Computed values

ωB97X-D3(BJ) predicts that the pre-reaction complex of the gas-phase ligand exchange In(C2H5)2(CH3) + Zn(C2H5)2 → In(C2H5)3 + Zn(C2H5)(CH3) (singlet spin state) has an In-C bond length (bond that breaks during the reaction) of 2.17 angstrom, an In–C Mayer BO (bond cleaved in the reaction) of 1.01, a Zn-C bond length (bond that breaks during the reaction) of 1.99 angstrom, a Zn–C Mayer BO (bond cleaved in the reaction) of 0.92, an In–C separation for the bond created by the reaction of 2.80 angstrom and a MBO of the In–C bond that forms in the reaction of 0.08.